Simulation summary

| Formula | Symmetry | System | Functional | Result |
|---|---|---|---|---|
| TaBiSr2O6 | P4/mmm | - | DFT (LDA) | energy of formation -2.7 eV per atom |
| Hf2PbBaO6 | Amm2 | - | PBE0 | calculated band gap 5.9 eV |
| SnSi6C7 | R3m | -1% biaxial strain in the (0001) plane | DFT (r2SCAN) | mean electron mass 0.40 electron masses |
| MoNaSO | R3m | -1% biaxial strain in the (0001) plane | r2SCAN+D3(BJ)-ATM | density of states within about 0.2 eV of the Fermi level 0.375 states/eV per atom; mean Fermi velocity 4.745 10⁵ m/s; energy relative to the unstrained cell 2.007 meV/atom; mean in-plane stress, positive in tension -2.328 GPa |